H at a subsurface interstitial site of Si-terminated ZrSi$_2$(021) (axes c < a < b, the most weakly bound atom of an adsorbed layer of 9.8 H atoms/nm² (6 per cell), with the others left on the surface, most stable site 2.58 to 5.16 Å deep) was studied in r2SCAN+rVV10 on rescaled rev-vdW-DF2 geometries (remark: the same calculation in rev-vdW-DF2 missed its lab check on pure metals), where its energy referenced to hydrogen adsorbed on the surface equals 1.06 eV.
subsurface hydrogen occupying an interstitial position in Ru(10$\bar{1}$1) (7 H adatoms per cell (10.6 nm⁻²), the most weakly bound one moved to its preferred subsurface site no deeper than 2.15 Å while the rest remain adsorbed) was studied in rev-vdW-DF2 (remark: this method missed its lab check on pure metals), where its energy referenced to hydrogen adsorbed on the surface equals 1.05 eV.